Simulation summary

SOGGA run on ZrPtPd2 (Cmcm), (001) surface, 6.9 Å film finished: mean density of states in a window of roughly ±0.2 eV centred on E_F = 0.451 states/eV per atom